First-principles data

[r2SCAN] Yb2Ni7 in R-3m: states at Fermi level with spin-orbit coupling = 2.20 per eV per atom
[r2SCAN] Ti3NbIn in Cmcm: magnetic moment = 0.38 μB per atom
[r2SCAN] Rb5RuO4F2 in Amm2: electron effective mass = 18.00 electron masses
[r2SCAN shifted to the HSE06 gap] Am3TaO6 in P2_1/c: refractive index at long wavelengths = 3.30, electronic permittivity = 10.9, refractive index at 589 nm = 2.73, birefringence at long wavelengths = 0.698, birefringence at 589 nm = 0.682, onset of direct absorption at 1 per μm = 0.96 eV